Simulation summary

According to PBEsol ΔSCF on r²SCAN+rVV10 geometries, a surface Al atom (bonded to 5 O, and to O of the adsorbate; 1.9 Å below the adsorbate-free surface's top heavy atom) beside intact adsorbed SiPh(OMe)3 on amorphous Al2O3 with 7.2 OH per nm² (coverage 0.45 per nm²) (remark: its lab check passed, but had no case like this; one small patch, and a learned potential made the glass; the surface is metastable, as it has a lower form; its calibration, in a metal, may not carry over) has a core-level Al 2p3/2 binding energy (from the vacuum level of the adsorbate-free surface, calibrated to one measured line) of 79.68 eV.